Calculated properties

When a single W adatom on one layer of pseudomorphic Nb on Ta(110) is calculated with PBEsol (remark: not checked against measurements; the added element's arrangement is assumed), the adatom migration barrier for hopping in the most favorable direction is 0.584 eV. When a F–vacancy defect pair (F$_\text{O}$–V$_\text{O}$) in low quartz (SiO$_{2}$) (charge 0, C1 symmetry, atom: the defect's F, with 1 Si as neighbours) is calculated with r2SCAN, the on-site IFC along the stiffest principal axis (rest of the lattice fixed) is 34.6 eV/Å², the on-site force constant along the intermediate principal axis (all other atoms fixed) is 3.87 eV/Å² and the minimum principal value of the onsite force-constant tensor Φ$_{ii}$ (all other atoms clamped) is 3.34 eV/Å². When the gas-phase dissociative electron attachment e⁻ + GeMeEt → GeMe + C2H5⁻ is calculated with CCSD(T)//ωB97X-D3(BJ) (remark: not checked against measurements), the thermochemical onset at 0 K is 2.82 eV. When the reaction NiCp(NO)(g) + 2/3 Si3H8(g) → NiSi2(s) + 2 C2H2(g) + CO(g) + 5/3 H2(g) + NH3(g) is calculated with optB88-vdW//rev-vdW-DF2 (remark: this method missed its lab check, putting depositions too far uphill), the ΔE$_{elec}$ of reaction is 1.12 eV, the ΔG$_{rxn}$ (200 °C, each gas at 1 bar) is -1.62 eV, the ΔG$_{rxn}$ (300 °C, each gas at 1 bar) is -2.16 eV and the ΔG$_{rxn}$ (400 °C, each gas at 1 bar) is -2.71 eV. When the reaction CH* → C* + H* on Mo/Si-terminated tetragonal MoSi2(110) is calculated with harmonic transition-state theory on RPBE//rev-vdW-DF2, the log10 of the forward rate coefficient in s⁻¹ at 200 °C is -3.6, the log10 of the forward rate coefficient in s⁻¹ at 300 °C is -0.6, the log10 of the forward rate coefficient in s⁻¹ at 400 °C is 1.5 and the lg(k$_{rev}$/s⁻¹) at 300 °C, site-normalised, unit coverages is 5.9. We ran PBEsol on rescaled r2SCAN geometries on a free-standing 4.91 nm thick (111) film of CoSi2 [Fm-3m] (48 atomic layers, both faces Si-terminated and cut 0.77 Å above the next Co layer) (remark: this method missed its lab check on elements' work functions) and found that its work function is 5.13 eV. We ran LAK on face-centered cubic Ag (remark: not checked against measurements) and found that its ballistic-limit conductance per cross-sectional area, current crossing the (001) plane is 0.855 ×10¹⁵ S/m², its ballistic-limit conductance per cross-sectional area, current crossing the (110) plane is 0.907 ×10¹⁵ S/m², its ballistic-limit conductance per cross-sectional area, current crossing the (111) plane is 0.868 ×10¹⁵ S/m² and its orientation-averaged ballistic conductance per unit area is 0.881 ×10¹⁵ S/m². When Ba-substituted perovskite SrZrO$_{3}$ (4 Ba on Sr sites per 8 formula units) (single SQS, relaxed to zero stress) is calculated with HSE06 on r2SCAN+rVV10 geometries (remark: not checked against measurements), the energy with respect to 0.5 SrZrO$_{3}$ + 0.5 BaZrO$_{3}$ in their perovskite phases is 55.6 meV per formula unit. We ran PBE0-D3(BJ)//ωB97X-D3(BJ) on dissociative electron attachment to gas-phase Si(GeH$_{3}$)Cl$_{3}$ producing SiCl$_{3}$⁻ and GeH$_{3}$ (remark: not checked against measurements) and found that its thermochemical onset at 0 K is 0.29 eV. When O$_{2}$ as a molecular interstitial in a low-density model of amorphous InGaZnO$_{4}$ at 5.53 g/cm³ (site: beside a void, form at q = 0: triplet O$_{2}$, metal bonds: none on either O) is calculated with DD-PBE0 (remark: a learned potential made the glass; not checked against measurements, and a related check on crystals missed; one site in one model), the trap depth E$_{c}$ − E$_{t}$ (0/2-) is 1.00 eV. We ran B3LYP-D4/C-PCM with 12 explicit outer waters on aqueous [Zn(C2H7O7P2)(H2O)4]⁺ (octahedral, singlet, ligand bound by 2 phosphoryl O, protonated at alcohol O and phosphoryl O ×3; ligand, in any protonation state: 1-hydroxyethane-1,1-diphosphonate) and found that its mean Zn–O_phosphoryl distance is 2.130 Å, its average Zn–OH₂ bond length is 2.145 Å, its number of hydrogen bonds donated to outer-sphere water molecules is 10 and its hydrogen-bond number N$_{HB}$ (donor: outer waters, acceptor: solute) is 6. When the gas-phase reaction BiI3 → BiI2 + I is calculated with a collision-limit estimate on PBE0-D3(BJ) (remark: not checked against measurements), the log10(k∞,max/s⁻¹) at 200 °C is -3.7, the log10(k∞,max/s⁻¹) at 300 °C is -0.1 and the log10(k∞,max/s⁻¹) at 400 °C is 2.5. When the model's 2 O atoms bonded to two Al in the amorphous Al2O3 in a stack of amorphous Al$_{2}$O$_{3}$ film on amorphous InGaZn$_{4}$O$_{7}$ is calculated with PBEsol on HSE06 geometries (remark: atoms' shifts narrowly missed their lab check; one small model of the interface; includes this model's interface dipole), the mean O 1s chemical shift (initial state) from the average binding energy in the bulk-like region of the amorphous InGaZn$_{4}$O$_{7}$ is -1.53 eV, the lowest initial-state shift ΔE$_{B}$ of the O 1s level relative to its mean in the interior of the amorphous InGaZn$_{4}$O$_{7}$ is -2.13 eV and the highest O 1s core-level BE shift excluding final-state effects, referenced to the mean line inside the amorphous InGaZn$_{4}$O$_{7}$ is -0.93 eV. When Si on Rh's site paired with one Rh vacancy in RhSi [Pnma] is calculated with PBEsol + transition-state theory with r2SCAN vibrations (remark: the same calculation in r2SCAN missed its lab check on diffusion in compounds; a lower path may exist), the lg D of the migrating defect in the [010] direction (b axis), D in cm² s⁻¹, 300 °C is -24.3. When GeH$_{3}$⁻ formation by electron attachment to gas-phase GeH$_{3}$F with loss of a neutral fluorine atom is calculated with PBE0-D3(BJ)//ωB97X-D3(BJ) (remark: not checked against measurements), the thermochemical onset at 0 K is 3.62 eV. We ran transition-state theory on r2SCAN+rVV10 on the reaction BuNH2 → C4H10N* + H* (by C-H scission, on the surface's metal atoms; BuNH2 = butylamine) on clean (100) surface of TiN (lateral cell area 1.16 nm², under 10 Pa of gas) (remark: this method missed its lab check on sticking probabilities) and found that its Arrhenius activation energy at 250 °C, relative to the adsorbed state is 1.59 eV, its log10(ν / s⁻¹) of the reaction out of the adsorbed state at 250 °C is 12.3, its log10(k/s⁻¹) from the adsorbed state at 250 °C is -3.0, its decadic logarithm of the reverse reaction rate constant, k in s⁻¹, at 250 °C is 2.3 and its log10 of the reaction probability at 250 °C is -9.0. When Ir(211) slab with a CH$_{3}$C adsorbate layer (simulation cell of 1.09 nm² in the surface plane) is calculated with RPBE//rev-vdW-DF2 (remark: a forced packing, past saturation), the E$_{form}$ per adsorbate (mean, 12.8 nm⁻², reference states CH$_{4}$(g), H$_{2}$(g)) is 3.12 eV. When an ordered monolayer of the carboxylic acid C7H6O2 (R-COOH → RCOO* + ½ H2, R = phenyl) on bare Cu(100) (5.26 molecules per nm², 2 per cell) is calculated with r2SCAN+rVV10 on rev-vdW-DF2 geometries (remark: this kind of calculation missed its lab check; such changes were mostly too negative), the change in work function after coating (Δφ) is -1.33 eV. We ran harmonic transition-state theory on RPBE//rev-vdW-DF2 on the reaction HBr* → Br* + H* on Si-terminated ZrSi2(021) (axes c < a < b) (remark: the saddle is mainly another motion than the bond's breaking; the reactant is unbound in this method, so this means little) and found that its log10 of the forward rate coefficient in s⁻¹ at 200 °C is 12.5, its log10 of the forward rate coefficient in s⁻¹ at 300 °C is 12.6 and its log10 of the forward rate coefficient in s⁻¹ at 400 °C is 12.7. We ran HSE06 on Ge replacing Se (Ge$_\text{Se}$) in 2H-WSe$_{2}$ [P6$_{3}$/mmc] and found that its trap level E$_{t}$ − E$_{v}$ (0/-) is 0.48 eV, its trap depth E$_{c}$ − E$_{t}$ (0/-) is 1.03 eV, its trap level E$_{t}$ − E$_{v}$ (-/2-) is 1.15 eV and its trap depth E$_{c}$ − E$_{t}$ (-/2-) is 0.36 eV. When an isolated P⁰–Ag⁰ atom pair (lowest-energy state found, with respect to the isolated atoms) is calculated with scalar-relativistic Hartree-Fock (remark: not checked against measurements), the pair interaction energy at an interatomic distance of 0.6 Å is 751.4 eV, the pair interaction energy at an interatomic distance of 0.7 Å is 461.7 eV, the pair interaction energy at an interatomic distance of 0.8 Å is 287.6 eV, the pair interaction energy at an interatomic distance of 0.9 Å is 174.2 eV, the pair interaction energy at an interatomic distance of 1 Å is 106.8 eV and the pair interaction energy at an interatomic distance of 1.1 Å is 67.20 eV. When an In atom (bonded to 6 O at 2.09 to 2.42 Å) in a-In-Zn-O (cation ratio In:Zn = 5:1) (quenched structure 1, no defects) is calculated with HSE06 on r2SCAN geometries (remark: such values missed their lab check, which had only other elements; a learned potential made the glass; the sign means little, as η is near 1), the ¹¹⁵In quadrupolar coupling constant C_Q is 118 MHz. We ran PBE0-D3(BJ)//ωB97X-D3(BJ) on the gas-phase dissociative electron attachment e⁻ + Ga(acac)3 → Ga(acac)2 + acac⁻ (acac: acetylacetonato) (remark: not checked against measurements) and found that its thermochemical onset at 0 K is 1.31 eV. When an isolated pair of neutral Sb and Tl atoms (lowest electronic state found, relative to the separate atoms) is calculated with scalar-relativistic CCSD(T) (remark: not checked against measurements; lacks spin-orbit coupling, which matters here), the pair interaction energy at an interatomic distance of 1.2 Å is 146.5 eV, the pair interaction energy at an interatomic distance of 1.3 Å is 94.39 eV, the pair interaction energy at an interatomic distance of 1.4 Å is 61.16 eV, the pair interaction energy at an interatomic distance of 1.5 Å is 39.74 eV, the pair interaction energy at an interatomic distance of 1.6 Å is 25.77 eV and the pair interaction energy at an interatomic distance of 1.8 Å is 10.48 eV.